Simulation summary

Zr2Sn3S3Se7 (Cm, #8); r2SCAN+D3(BJ); average interlayer distance d 6.165 angstrom
platinum ditelluride (PtTe2) (C2/m, #12); rVV10; average interlayer distance d 5.970 angstrom
HfSn2S4Se2 (C2/m, #12); r2SCAN+D3(BJ); average interlayer distance d 6.081 angstrom